First-principles data

We ran SevenNet-l3i5 (machine-learned potential) on K2S2O4ClF (Pm) and found that its volume is 21.9 Å³ per atom. When Ti2GaAl (P4/mmm) (+1.5% biaxial strain in the (001) plane) is calculated with MACE-MPA-0 (machine-learned potential), the lowest optical phonon at the zone centre (negative if imaginary) is 143.8 cm⁻¹.